Simulation summary

* MgCd2Te3 (space group P3m1): PBE theoretical E_gap 1.11 eV
* SnGePb6 (space group P-42m), +1.5% biaxial strain in the (001) plane, other dimensions held: PBEsol theoretical E_gap 0.00 eV